Q: What does DFT-PBEsol give for Cd₄MgHg₃S₄Se₄ (space group P3m1)?
A: The density is 5.958 g/cm³, the mean nearest-neighbour distance is 2.542 angstrom, the unit-cell parameter a is 8.423 angstrom, the unit-cell edge length c is 6.894 angstrom, the mean interatomic distance between magnesium and its 4 nearest neighbouring atoms is 2.527 angstrom and the mean interatomic distance between mercury and its 4 nearest neighbouring atoms is 2.614 angstrom.